Computed values

- monoclinic ordered In0.5Ga0.5 [C2/m]: revPBE mean atomic volume 24 Å³/atom
- tetragonal Cd2ZnS2Se [I-4m2], (001) plane strained biaxially by +1%: PBEsol mean atomic volume 24 Å³/atom